DFT results

When the (112̄0) surface of Pb₂CdSnSe₄ (space group #160) (8.4 Å film) is calculated with HSE06 hybrid DFT, the E_surf is 0.2 J/m².

When the (112̄0) surface of RuRhCoAl (space group #156) (6.8 Å film) is calculated with HISS, the density of states within about 0.2 eV of the Fermi energy is 0.295 states/eV per atom, the spin polarization near the Fermi level is 5.61 % and the largest atomic spin magnetic moment is 2.438 μ_B.